orthorhombic hafnium ruthenium silicide Hf2RuSi2 (Immm, no. 71); PBEsol+DMFT; maximum dynamically screened moment of a d shell in the paramagnetic state 0.063 Bohr magnetons; largest instantaneous d-electron local moment 1.468 Bohr magnetons; mass enhancement factor 1.050
orthorhombic Ta-Pd compound TaPd5 (Cmmm, no. 65); PBEsol+DMFT; maximum dynamically screened moment of a d shell in the paramagnetic state 0.018 Bohr magnetons; largest instantaneous d-electron local moment 0.747 Bohr magnetons; mass enhancement factor 1.024
orthorhombic V-Cr-Pt compound VCrPt4 (Pmmm, no. 47); PBEsol+DMFT; maximum dynamically screened moment of a d shell in the paramagnetic state 2.616 Bohr magnetons; largest instantaneous d-electron local moment 3.160 Bohr magnetons
LaRh (P21/m); PBEsol+DMFT; maximum dynamically screened moment of a d shell in the paramagnetic state 0.051 Bohr magnetons; largest instantaneous d-electron local moment 1.170 Bohr magnetons; mass enhancement factor 1.051
triclinic CaMnBrCl5 (P1, no. 1); PBEsol+DMFT; maximum dynamically screened moment of a d shell in the paramagnetic state 3.271 Bohr magnetons; largest instantaneous d-electron local moment 3.479 Bohr magnetons
hexagonal CrGeN2 (P63/mmc, no. 194); PBEsol+DMFT; maximum dynamically screened moment of a d shell in the paramagnetic state 0.355 Bohr magnetons; largest instantaneous d-electron local moment 1.943 Bohr magnetons; mass enhancement factor 1.388
trigonal ordered TaW0.5Mo0.5N2 (P3m1, no. 156); PBEsol+DMFT; maximum dynamically screened moment of a d shell in the paramagnetic state 0.072 Bohr magnetons; largest instantaneous d-electron local moment 1.677 Bohr magnetons; mass enhancement factor 1.031
Ba2Mn3As2O2 (I-4m2); PBEsol+DMFT; maximum dynamically screened moment of a d shell in the paramagnetic state 4.664 Bohr magnetons; largest instantaneous d-electron local moment 4.697 Bohr magnetons
C40 titanium disilicide; PBEsol+DMFT; maximum dynamically screened moment of a d shell in the paramagnetic state 0.040 Bohr magnetons; largest instantaneous d-electron local moment 1.636 Bohr magnetons; mass enhancement factor 1.095
cubic indium cobalt bismuth antimonide In4Co4BiSb3 (P-43m, no. 215), +1% uniaxial strain parallel to [110]; PBEsol+DMFT; maximum dynamically screened moment of a d shell in the paramagnetic state 0.163 Bohr magnetons; largest instantaneous d-electron local moment 1.353 Bohr magnetons; mass enhancement factor 1.299
rhombohedral bismuth chromium aluminum oxide Bi2CrAlO6 (R3, no. 146), fixed Bi2CrGaO6 cell; PBEsol+DMFT; maximum dynamically screened moment of a d shell in the paramagnetic state 2.920 Bohr magnetons; largest instantaneous d-electron local moment 3.054 Bohr magnetons
hexagonal Mn-Pt compound Mn3Pt (P63/mmc, no. 194), fixed Mn3Pb cell; PBEsol+DMFT; maximum dynamically screened moment of a d shell in the paramagnetic state 4.028 Bohr magnetons; largest instantaneous d-electron local moment 4.099 Bohr magnetons